{"formula": "film of tetragonal LiOH(001) on cubic Si(100)", "xc": "r2SCAN+rVV10", "interface separation energy [J/m^2]": 0.203, "minimum atom–atom distance between film and substrate [Å]": 2.48, "interfacial dipole energy [eV]": -0.780}
{"formula": "Ni(001)/ZrO2(001) (tetragonal zirconia type) interface", "xc": "r2SCAN+rVV10", "remark": "this method failed a lab check: a work of adhesion's change between two substrates", "work of interfacial separation per unit area [J/m^2]": 1.76, "work of adhesion (lesser of the work of separation and twice the metal surface energy) [J/m^2]": 1.76, "Young contact angle θY [degrees]": 113, "expt.": "Ni on ZrO2: work of adhesion = 0.9 J/m² (liquid metal)"}
{"formula": "LaCoSi", "sg": "P4/nmm", "xc": "DFT (r2SCAN)", "formation energy [eV per atom]": -0.64}
{"formula": "CdTe/Zn0.1875Mg0.8125S0.0625Te0.9375 interface, pseudomorphic on CdTe(001)", "xc": "HSE06 + spin-orbit coupling", "Ec(Zn0.1875Mg0.8125S0.0625Te0.9375) - Ec(CdTe) [eV]": 0.760, "Ev(CdTe) - Ev(Zn0.1875Mg0.8125S0.0625Te0.9375) [eV]": 0.455, "calculated band gap Eg of CdTe [eV]": 1.27, "calculated band gap Eg of Zn0.1875Mg0.8125S0.0625Te0.9375 [eV]": 2.48}